Calculated properties

With r2SCAN+D4, we obtain for tetragonal Ga2PAs in #115 a volume per atom of 21.2 Å³ per atom.